DFT results

Formula; Symmetry; Case; Functional; Remark; Result
monoclinic ordered W0.5Mo0.5Si2; C2/m, No. 12; under biaxial strain of -2% in the (001) plane; PW91; -; N(E) within ~0.2 eV of EF 0.086 states/eV per atom
Co2NiPt; I4/mmm; -; SevenNet-0 (machine-learned potential); -; "VRH shear modulus G 53.11 GPa; Hill Young's modulus EH 146.4 GPa; single-crystal elastic constant C11 233.6 GPa; single-crystal elastic constant C12 186.9 GPa; single-crystal elastic constant C13 176.0 GPa; single-crystal elastic constant C33 263.2 GPa"
tetragonal BaCdW2O8; I-4, No. 82; -; PBEsol; doubtful; directional harmonic mean hole mass ⟨1/mh*⟩⁻¹ 2.331 m0
rhombohedral ordered Sn0.125Ge0.625Si0.25; R3m, No. 160; under 4.5 GPa; PBE; -; "cell parameter a 4.012 Å; c lattice constant 39.37 Å; mass per unit volume 4.883 g/cm3; ⟨dNN⟩ 2.419 Å; d_min(Ge–first shell) 2.431 Å; first-shell Ge bond distance (max.) 2.617 Å"
rhombohedral ordered Sn0.25Si0.25Ge0.5; R3m, No. 160; -; PBEsol; -; cell volume per atom 24.8 Å³ per atom
trigonal ordered ZnS0.5Se0.5; P3m1, No. 156; -; PBE; -; cell volume per atom 21.8 Å³ per atom
TiMoSe2S2; P-6m2; -3% biaxial strain in the (0001) plane; PBE+D3(BJ); -; lattice strain Δd/d0 of the (0001) planes 1.629 %
tetragonal ordered Nb0.5Ta0.5Si; P4/mmm, No. 123; -; LDA; -; formation enthalpy -0.17 eV/atom
tetragonal Ca2ScVO6; I4/m, No. 87; +2% (001) biaxial strain, out-of-plane dimension fixed; PBE; -; "⟨dNN⟩ 2.033 Å; d_min(O–first shell) 1.877 Å; first-shell O bond distance (max.) 2.122 Å"
monoclinic Sn2TiGeS4Se4; C2, No. 5; keeping the Sn2SiGeS4Se4 lattice; SCAN; -; me* 0.90 m0
hexagonal Pt2Ge; P6_3/mmc, No. 194; under 20 GPa; PBEsol; -; cell volume per atom 14.0 Å³ per atom
orthorhombic SnPbGe2; Pmm2, No. 25; -; PBE; -; "N(E) within ~0.2 eV of EF 0.188 states/eV per atom; average band velocity magnitude at EF 5.695 10⁵ m/s"